{"formula": "HfH2Se", "sg": "#160", "xc": "r2SCAN meta-GGA", "theoretical band gap [eV]": 0.82}
{"formula": "BaCuSb2", "sg": "#63", "xc": "r²SCAN+rVV10", "plasma frequency [eV]": 4.66, "rms Fermi velocity [×10⁵ m/s]": 9.00, "resistivity times mean free path [×10⁻¹⁶ Ω m²]": 21.8, "lowest plasma frequency [eV]": 1.18, "highest plasma frequency [eV]": 6.33, "resistivity times mean free path along best axis [×10⁻¹⁶ Ω m²]": 12.1}